r²SCAN predicts that a (11-1)-oriented Cu11Au7Si2 surface in P1 has an E_surf of 1.20 J/m².
r²SCAN predicts that a (10-12)-oriented LaPt4Hg surface in P63mc has an E_surf of 1.26 J/m².